Calculated properties

| Crystal | Symmetry | Method | Remark | Mixing enthalpy with respect to C2/m CaCr$_2$O$_6$ and C2/m CaMo$_2$O$_6$ [meV per atom] |
|---|---|---|---|---|
| monoclinic CaCrMoO6 | Cm, #8 | BLYP | doubtful: it includes the strain energy of another functional's geometry | -25.27 |